DFT results

Q: What does rev-vdW-DF2 give for BH3(a) → BH2(a) + H(a) on the Co(0001) facet?
A: The B-H bond length in the transition state (breaking bond) is 1.72 Å, the TS imaginary mode frequency with a frozen slab (absolute value) is 637 cm^-1, the net Bader charge on the adsorbate in the activated complex is -0.36 e and the ZPE correction to Ea,fwd is -0.09 eV.

Q: What does rev-vdW-DF2 give for Ir(211): BHOC(CH3)(CHC(CH3)(O))* -> BOC(CH3)(CHC(CH3)(O))* + H*?
A: The B-H bond length in the transition state (breaking bond) is 1.26 Å, the TS imaginary mode frequency with a frozen slab (absolute value) is 501 cm^-1, the net Bader charge on the adsorbate in the activated complex is 0.09 e and the ZPE correction to Ea,fwd is -0.07 eV.